First-principles data

With r2SCAN+rVV10, we obtain for In5Te6 (C2/m) a shear elastic modulus of 23 GPa and an E of 59 GPa.
With DFT-r2SCAN, we obtain for Ni$_{5}$Al$_{6}$ (Immm) a magnetic moment per atom of 0.0 μ_B/atom.